Simulation summary

[r²SCAN+rVV10] In2N (P6_3mc, No. 186): magnetic moment = 0.0 μB per atom
[r²SCAN+U+rVV10] Y2CuO4 (Cmce, No. 64): magnetic moment = 0.0 μB per atom
[r²SCAN+rVV10] Cs2Ga2Te5 (C2/c, No. 15): magnetic moment = 0.0 μB per atom
[r²SCAN+rVV10] PbCd2S3 (P-3m1, No. 164): magnetic moment = 0.0 μB per atom